Within HSEsol, a sheet of InScS3 (remark: doubtful) is found to have an ionization potential (IP) of 7.3 eV.

Within revPBE, a two-dimensional (2D) nanosheet of MoS$_2$ (in the unit cell of MoSe$_2$) is found to have an ionization potential (IP) of 5.6 eV.